With r2SCAN, we obtain for LiNb3N4 (Pnnm, no. 58) a density of 6.98 g/cm³, an energy above competing phases of -80 meV/atom, a cohesive energy of 6.34 eV/atom and a states at Fermi level of 0.058 per eV per atom.

Calculations on Ag2HgSnS4 (I-4, no. 82) with r2SCAN+rVV10 yield a density of 5.65 g/cm³ and a cohesive energy of 3.15 eV/atom. Experiment gives Ag2HgSnS4 (orthorhombic) a density of 5.774 g/cm³ (calculated from lattice parameters, X-ray).

With r2SCAN, we obtain for Rb2Au7 (P-3m1, no. 164) a density of 12.64 g/cm³, an energy above competing phases of 115 meV/atom, a cohesive energy of 2.97 eV/atom and a states at Fermi level of 0.25 per eV per atom.

With r2SCAN, we obtain for LaAl2Ge2 (P-3m1, no. 164) a density of 4.99 g/cm³, an energy above competing phases of -33 meV/atom, a cohesive energy of 4.32 eV/atom and a states at Fermi level of 0.35 per eV per atom.

Calculations on Ba2AsF (Pmmn, no. 59) with r2SCAN yield a density of 4.80 g/cm³, an energy above competing phases of 33 meV/atom and a cohesive energy of 4.33 eV/atom.

Calculations on LiCo6Ge4P2 (P6/mmm, no. 191) with PBE yield a density of 7.27 g/cm³, an energy above competing phases of 46 meV/atom, a cohesive energy of 4.49 eV/atom and a states at Fermi level of 0.31 per eV per atom.

With r2SCAN+U, we obtain for CuFeF6 (R-3, no. 148) a density of 4.07 g/cm³.

Calculations on NdTaO4 (Cmc21, no. 36) with r2SCAN+rVV10 yield a density of 8.17 g/cm³ and an energy above competing phases of 45 meV/atom.